First-principles data

La2PAs [R-3m], (11-20) surface, 8.5 Å film | vdW-DF-C09 | electron affinity 3.08 eV
Ca₂PbBr₆, Pb_Ca (q = 0) defect in a sheet, cell size N_atoms = 27 | r²SCAN | electron affinity 3.38 eV
Al2Se5 [C2/m], sheet, 1 layer | DFT-LDA | electron affinity 4.13 eV
Pb2SSe [P4/nmm], (001) surface, 12.3 Å film | r2SCAN+SOC | electron affinity 3.64 eV
CoI3 [R-3], sheet, 1 layer | r²SCAN | electron affinity 4.58 eV
Al₅P₃As₂, (010) surface slab, ~8 Å thick ({110} of the parent cubic lattice), outermost As replaced by N | HISS | electron affinity 3.60 eV
monoclinic BiInTe₃ [P2₁/m], nanosheet, number of layers: 2 | r²SCAN | electron affinity 4.61 eV
Ga3AlSeTe5 [Cm], (010) surface, 4.1 Å film | HSE | electron affinity 3.66 eV
trigonal RbMgCrF₆(112̄0) surface [P312], slab thickness = 5.2 Å | HSE | electron affinity 3.65 eV
monoclinic Mo₂S₃Te [P2/m], nanosheet, number of layers: 2 | r2SCAN+D3(BJ) | electron affinity 3.70 eV
trigonal RbGeSbBr₆(112̄0) surface [P312], slab thickness = 3.6 Å | sX-LDA | electron affinity 4.00 eV
monoclinic In₅P₄Sb(010) surface [Cm], slab thickness = 8.5 Å | r²SCAN | electron affinity 3.79 eV
monoclinic SrTcO₃(100) surface [C2/m], slab thickness = 12.2 Å | HISS | electron affinity 2.41 eV
orthorhombic Ag₂PdO₂(010) surface [Immm], slab thickness = 4.5 Å | HSE | electron affinity 5.12 eV
BaSrNCl [R3m], (11-20) surface, 15.7 Å film | optB88-vdW | electron affinity 1.84 eV
cubic BaSiF₆(110) surface [Fm3̄m], slab thickness = 9.0 Å | GGA-PBEsol | electron affinity 2.27 eV